DFT results

HSE06 predicts that Rb2VO3 (rubidium vanadium oxide) (space group No. 64) has a formation energy per atom of -2.20 eV atom⁻¹. r²SCAN+U predicts that CoSeO4·5H2O (space group No. 2) (remark: the magnetic order is undecided) has a magnetic moment of 0.14 μ_B/atom. r2SCAN gives CrB-type LaGa a maximum local moment m_max of 0.03 μB, a saturation magnetization of 0.02 T and a modulus of the electron spin polarization P(EF) of 42 %. r2SCAN predicts that a (211)-oriented barite-type CaSO4 surface has an E_surf of 0.49 J m⁻².